Task: estimate the AM05 result for trigonal TiV3In2Ge2 [P3m1].
Answer: density of states within about 0.2 eV of the Fermi energy 0.887 states/eV per atom

Task: estimate the optB88-vdW result for monoclinic NbSn2Se6 [C2/m] (at 1.5 GPa).
Answer: density of states within about 0.2 eV of the Fermi energy 0.257 states/eV per atom

Q: What does DFT-PBEsol give for Ti2Co4NiIr [P4/mmm] (on the lattice of Ti2Co4IrPt)?
A: The density of states within about 0.2 eV of the Fermi energy is 1.253 states/eV per atom, the spin polarisation near the Fermi level is -27.66 % and the largest on-site spin moment is 0.443 Bohr magnetons.

Task: estimate the DFT-PBEsol result for rhombohedral LaCoO3 (ε_biax = +0.5% in the (0001) plane).
Answer: density of states within about 0.2 eV of the Fermi energy 0.502 states/eV per atom, E(ε) − E(0) 0.458 meV per atom and direction-averaged in-plane stress σip (positive for tension) 1.684 GPa

Task: estimate the rVV10 result for orthorhombic Nb3CN2 [Immm] (under +3% shear between [010] and [001]).
Answer: density of states within about 0.2 eV of the Fermi energy 0.381 states/eV per atom

Task: estimate the HSE06+D3(BJ) result for monoclinic BiTaSe4 [C2/m] (using the BiTaS4 cell parameters).
Answer: density of states within about 0.2 eV of the Fermi energy 0.122 states/eV per atom

Q: What does HSE12 give for CaYPd4Si2P2 [P4mm]?
A: The density of states within about 0.2 eV of the Fermi energy is 0.259 states/eV per atom.

Q: What does DFT-r2SCAN give for tetragonal MoPt2Cu [I4/mmm]?
A: The density of states within about 0.2 eV of the Fermi energy is 0.751 states/eV per atom and the ⟨vF⟩ is 3.248 10⁵ m/s.

Task: estimate the HISS result for hexagonal ScSb [P63/mmc] (wurtzite-type initial configuration).
Answer: density of states within about 0.2 eV of the Fermi energy 0.054 states/eV per atom, Voigt–Reuss–Hill shear modulus 14.00 GPa, isotropic Young's modulus in the Voigt–Reuss–Hill (VRH) scheme 38.75 GPa, ΔE relative to the B1 phase 213.1 meV per atom and ν (Hill average) 0.384

Q: What does MS2 give for hexagonal NbB2?
A: The density of states within about 0.2 eV of the Fermi energy is 0.343 states/eV per atom and the ⟨vF⟩ is 8.434 10⁵ m/s.

Task: estimate the TASK result for orthorhombic Au2SiS2Se [Imm2].
Answer: density of states within about 0.2 eV of the Fermi energy 0.075 states/eV per atom

Task: estimate the optB88-vdW result for orthorhombic Ti2NbN3 [Immm] (ε_biax = -2% in the (010) plane).
Answer: density of states within about 0.2 eV of the Fermi energy 0.435 states/eV per atom, E(ε) − E(0) 18.96 meV per atom and direction-averaged in-plane stress σip (positive for tension) -15.81 GPa

Task: estimate the DFT-PBEsol result for tetragonal Y2Hg2In [P4/mbm] (ε_biax = -3% in the (100) plane).
Answer: density of states within about 0.2 eV of the Fermi energy 0.656 states/eV per atom, E(ε) − E(0) 14.38 meV per atom and direction-averaged in-plane stress σip (positive for tension) -2.971 GPa

Task: estimate the DFT-HSE06 result for tetragonal IrS2 [P42/mnm].
Answer: density of states within about 0.2 eV of the Fermi energy 0.732 states/eV per atom

Task: estimate the r²SCAN+D3(BJ) result for TiPt2S2Se4 [P3m1] (on the lattice of ZrPt2S2Se4).
Answer: density of states within about 0.2 eV of the Fermi energy 0.238 states/eV per atom

Q: What does WC give for tetragonal TaFe6Ga [P4/mmm]?
A: The density of states within about 0.2 eV of the Fermi energy is 0.792 states/eV per atom, the spin polarisation near the Fermi level is -37.14 % and the largest on-site spin moment is 2.050 Bohr magnetons.

Task: estimate the vdW-DF-cx result for infinite-layer LaNiO2 (at 5 GPa).
Answer: density of states within about 0.2 eV of the Fermi energy 0.316 states/eV per atom, ⟨vF⟩ 4.738 10⁵ m/s and largest on-site spin moment 0.000 Bohr magnetons

Task: estimate the DFT-PBEsol result for trigonal Sc2C [P-3m1].
Answer: density of states within about 0.2 eV of the Fermi energy 0.906 states/eV per atom and ⟨vF⟩ 2.114 10⁵ m/s

Q: What does TM give for Ga2S2Te [R-3m] (-3% biaxial strain in the (0001) plane, other dimensions held)?
A: The density of states within about 0.2 eV of the Fermi energy is 0.235 states/eV per atom.

Q: What does HSE06+D3(BJ) give for tetragonal Nb2Se [P4/nmm] (ε_biax = +1% in the (001) plane)?
A: The density of states within about 0.2 eV of the Fermi energy is 0.426 states/eV per atom, the E(ε) − E(0) is 4.046 meV per atom and the direction-averaged in-plane stress σip (positive for tension) is 3.987 GPa.

Q: What does DFT-PBEsol give for monoclinic In3Te4 [C2/m]?
A: The density of states within about 0.2 eV of the Fermi energy is 0.295 states/eV per atom.

Task: estimate the PBEsol+SOC result for monoclinic Sr2IrGa2 [C2/m].
Answer: density of states within about 0.2 eV of the Fermi energy 0.645 states/eV per atom

Task: estimate the DFT (LDA) result for cubic NpFe2 [Fd-3m].
Answer: density of states within about 0.2 eV of the Fermi energy 2.372 states/eV per atom, spin polarisation near the Fermi level -12.17 % and largest on-site spin moment 0.246 Bohr magnetons
Experimentally, it has an ordered moment of 1.1 μB (cubic Laves phase (MgCu2 type), for Fe, neutron diffraction or Mössbauer).

Q: What does DFT-r2SCAN give for NbWMn2 [Fm-3m]?
A: The density of states within about 0.2 eV of the Fermi energy is 0.634 states/eV per atom and the ⟨vF⟩ is 3.856 10⁵ m/s.